DFT results

According to HSE03, TlAlPAs (space group R3m) has a calculated min. direct gap of 0.672 eV. At the SevenNet-l3i5 (machine-learned potential) level, V<sub>8</sub>Pd (space group I4/mmm) (under 3 GPa) shows a volume per atom of 13.6 Å³ per atom.